monoclinic P3N5 (triphosphorus pentanitride) (P2_1/c, No. 14); HSE06 hybrid DFT; calculated band gap: 4.5 eV; vs lab value: P3N5 (amorphous): optical gap = 5.1 eV (film, approximate value)
tetragonal Pt3IrCoFeMo2 (P4mm, No. 99); r2SCAN meta-GGA; bulk modulus: 250 GPa
ZrCo3Ge3 (Fmmm); r2SCAN meta-GGA; energy of formation: -0.3 eV/atom
rhombohedral RhLi8S6 (R-3, No. 148); r2SCAN meta-GGA; bulk modulus: 51 GPa
SnIrTeSe6 (P-31c); r²SCAN+rVV10; net moment: 0.0 μB/atom
tetragonal ordered AlSb0.8P0.2 (I-4, No. 82); r²SCAN+rVV10; energy of formation: -0.3 eV/atom
tetragonal Ag2Se (silver selenide) (I4/m, No. 87), light: 450, lifetime: 1, gap: own, bands: semilocal, shift: 0.9; a device simulation on DFT inputs (remark: with an input set by hand); cell efficiency under the laser at 450 nm: 0.90 %; open-circuit voltage under the laser at 450 nm: 1.89 V; short-circuit current per watt under the laser at 450 nm: 10 mA/W; fill factor under the laser at 450 nm: 51 %
monoclinic AlLa2N3 (C2/c, No. 15); the learned potential PET-MAD, at its own relaxed structure and not DFT's; volume in a learned potential, at its own relaxed structure: 15.22 Å³ per atom; formation energy in a learned potential, at its own relaxed structures: -1.583 eV per atom; energy above rivals in a learned potential, at its own relaxed structures: 35 meV per atom
SiSeF8 (F-43m); r²SCAN+rVV10; energy of formation: -2.4 eV/atom
orthorhombic CdPo (cadmium polonide) (Pnnm, No. 58), (1 2 0) facet; DFT (PBEsol); surface energy: 0.2 J/m2
Sc2S5 (Imm2); r²SCAN+rVV10; net moment: 0.0 μB/atom
monoclinic Rh3Nb4B6 (Cc, No. 9); r2SCAN meta-GGA; volume: 11 Å³/atom
tetragonal Li2Si (I4/mmm, No. 139); r2SCAN meta-GGA; density: 1.51 g/cm³; energy above competing phases: 132 meV/atom; cohesive energy: 2.75 eV/atom; states at Fermi level: 0.26 per eV per atom; vs lab value: Li2Si (C2/m): density = 1.364 g/cm³
orthorhombic TiCa2F6 (Pmmn, No. 59); r²SCAN+U; net moment: 0.0 μB/atom
trigonal CoGe7 (P-3m1, No. 164); r2SCAN meta-GGA; density: 5.99 g/cm³; energy above competing phases: 90 meV/atom; cohesive energy: 3.92 eV/atom; states at Fermi level: 0.28 per eV per atom
allabogdanite (diiron phosphide) (Pnma, No. 62), (1 1 2) facet; r2SCAN meta-GGA; work function: 4.5 eV